{"formula": "LiSbS", "sg": "P21/m, no. 11", "xc": "PET-OMAD-S (machine-learned potential)", "average volume per atom [Å³ per atom]": 23}
{"formula": "La3Ag2Zn", "sg": "P4/mmm", "case": "(110) surface, 10.6 Å film", "xc": "WC", "calculated band-gap energy [eV]": 0.0}
{"formula": "HfPtPd2", "sg": "Cmcm, no. 63", "xc": "r2SCAN+SOC", "density of electronic states g(E) within roughly 0.4 eV on either side of the Fermi level [states/eV per atom]": 0.266}
{"formula": "RbLiCdS2", "sg": "C2/m, no. 12", "case": "(010) slab, thickness t = 6.3 Å", "xc": "GGA-PBEsol", "calculated band-gap energy [eV]": 1.3}
{"formula": "Ga5P3Sb2", "sg": "Imm2, no. 44", "xc": "GGA-PBEsol", "VRH shear modulus G [GPa]": 42.21, "E_VRH [GPa]": 104.9, "VRH Poisson's ratio": 0.243, "theoretical Vickers hardness (Hv, empirical model) [GPa]": 6.374, "polycrystalline longitudinal elastic wave velocity vl [km/s]": 5.030}
{"formula": "Ta3CSe3", "sg": "R-3, no. 148", "case": "nanosheet, layer count 2", "xc": "r2SCAN+D3(BJ)", "energy of cleavage [J m⁻²]": 0.6}
{"formula": "LaYBi", "sg": "P4/nmm", "case": "neutral La vacancy, 24-atom cell, from the pure elements", "xc": "vdW-DF3-opt1", "remark": "doubtful: it includes the strain energy of another functional's geometry", "energy of formation [eV]": 2.6}
{"formula": "WRu12", "sg": "Im-3, no. 204", "xc": "r²SCAN", "density of electronic states g(E) within roughly 0.4 eV on either side of the Fermi level [states/eV per atom]": 1.083}